Calculated properties

## Mg2Sc3Pd3 (P6_3/mcm, #193), Lu_Sc defect, 1 of 12 replaced
PBEsol results
density of electronic states g(E) within roughly 0.4 eV on either side of the Fermi level: 0.741 states/eV per atom

## PuRh3 (Pm-3m, #221), (111) face, 9.1 Å thick film
HSE06 results
WF: 3.89 eV